HSE06 run on 87R-SiC, +1.5% uniaxial strain along [1-100] finished: average lateral strain = -0.211 %
r2SCAN run on Ge3Si4C3 [R3m], +4.5% uniaxial strain along [11-20] finished: average lateral strain = -0.750 %
r2SCAN run on CaNiSn [P4/nmm], -1% uniaxial strain along [001] finished: average lateral strain = 0.235 %
r2SCAN+rVV10 run on NbMoSeTe3 [P-6m2], -1.5% uniaxial strain along [1-100] finished: average lateral strain = 0.414 %
r2SCAN run on Zr2N2Te [P-3m1], +1.5% uniaxial strain along [11-20] finished: average lateral strain = -0.457 %
PBEsol run on NpCl3 [P63/m], +0.5% uniaxial strain along [0001] finished: average lateral strain = -0.208 %
r2SCAN run on Sc3As2Se [P63/mmc], +1.5% uniaxial strain along [0001] finished: average lateral strain = -0.383 %
PBEsol run on MnCo2InN [P4/mmm], +1.6% uniaxial strain along [001] finished: average lateral strain = -0.301 %
HSE06 run on TiSn3S7Se [R3m], +2% uniaxial strain along [0001] finished: average lateral strain = -0.404 %
HSE06 run on CsCuBr3 [I4/mmm], +0.8% uniaxial strain along [001] finished: average lateral strain = -0.099 %
HSE06 run on NaGeBiTe3 [P3m1], +1% uniaxial strain along [0001] finished: average lateral strain = -0.219 %
r2SCAN run on Ta2N [P-31m], -1.2% uniaxial strain along [1-100] finished: average lateral strain = 0.361 %
r2SCAN run on Rb3NiO2 [P42/mnm], +0.75% uniaxial strain along [110] finished: average lateral strain = -0.238 %
r2SCAN run on NbCo2NiSi5 [P3m1], +1% uniaxial strain along [1-100] finished: average lateral strain = -0.287 %
HSE06 run on HgTe [P3221], -2.4% uniaxial strain along [0001] finished: average lateral strain = 0.737 %
r2SCAN run on Pt2Cu3Ga2 [R3m], +3% uniaxial strain along [0001] finished: average lateral strain = -0.941 %
r2SCAN run on Ta5Mn4Ir [P4/mmm], +2.4% uniaxial strain along [110] finished: average lateral strain = -0.817 %
HSE06 run on MgCdZn4Se6 [P3m1], -1.5% uniaxial strain along [1-100] finished: average lateral strain = 0.471 %
PBEsol run on BaCdAsF [P4/nmm], +0.75% uniaxial strain along [001] finished: average lateral strain = -0.200 %
HSE06 run on ilmenite-type MgGeO3 [R-3], -1.5% uniaxial strain along [1-100] finished: average lateral strain = 0.409 %
r2SCAN run on In2Al3N3P2 [R3m], -1.5% uniaxial strain along [0001] finished: average lateral strain = 0.425 %
r2SCAN run on Ti2Ag [I4/mmm], -1.5% uniaxial strain along [001] finished: average lateral strain = 0.643 %
r2SCAN run on TaRh2Al [P4/mmm], -2% uniaxial strain along [110] finished: average lateral strain = 0.703 %
PBEsol run on MnCo3Al2 [P-3m1], -1.5% uniaxial strain along [0001] finished: average lateral strain = 0.292 %